Calculated properties

According to rev-vdW-DF2, SiH4* dissociation to SiH3* + H* on Cl/Mo(110) with 5.3 Cl atoms/nm² (1.12 nm² surface supercell) (remark: this method missed its lab check on clean surfaces' barriers; the layer rearranges into a higher form than its reference, and a lower one may exist; it may split as it lands) has a forward activation barrier from the adsorbed reactant of 0.04 eV.

According to r2SCAN+rVV10//rev-vdW-DF2, the dissociation of SiH2N(C(CH3)(NCH3))(CH3)* into SiHN(C(CH3)(NCH3))(CH3)* and H* on Ru(0001) (remark: the same calculation in rev-vdW-DF2 missed its lab check) has a forward activation barrier from the adsorbed reactant of 0.04 eV.